DFT results

At the DFT-r2SCAN level, Gd2W3O12 (space group C2/c) shows a bulk modulus B$_0$ of 76 GPa.

At the DFT-r2SCAN level, Li$_2$CdRuF$_8$ (space group Cmmm, orthorhombic) shows a shortest Ru–F distance of 1.87 Å, a shortest Li–F distance of 1.91 Å and a shortest Cd–F distance of 2.11 Å.

According to DFT-r2SCAN, CaYCuSi$_3$ (space group Fmmm, orthorhombic) has a shear modulus of 66.1 GPa, an elastic modulus of 159 GPa, a Poisson's ratio ν of 0.20, a density ρ of 3.97 g/cm3, a bulk modulus B of 85.1 GPa and a universal anisotropy index A^U of 0.26.

In the lab, AgF (Fm-3m) shows a smallest direct gap of 4.63 eV (single crystal, direct transition at zone centre) and a band gap of 2.8 eV. At the DFT-HSE06 level, rocksalt argentous fluoride (space group Fm$\bar{3}$m, cubic) shows a theoretical minimum direct band gap of 3.05 eV, a theoretical band gap with SOC of 1.31 eV and a theoretical direct gap E$_g$,dir with spin-orbit coupling included of 2.91 eV.